First-principles data

Compound  System  Method  Remark  QCC C_Q for Zn-67 [MHz]
non-crystalline InGaZnO4  Zn atom (bonded to 4 O; 4.00 Å from the defect) at an O vacancy holding one H (charge -1; as H on metal; the missing O was bonded to 1 In, 1 Ga and 2 Zn; nearest metals Ga at 1.7 Å, Zn at 2.0 Å, Zn at 2.4 Å, In at 3.1 Å and Ga at 3.2 Å)  LAK on r2SCAN geometries  such values missed their lab check; a learned potential made the glass; it may ionize in a larger cell; metals trap two of the electrons, and in HSE06 such forms are almost never as stable as charge +1; the sign means little, as η is near 1  19.3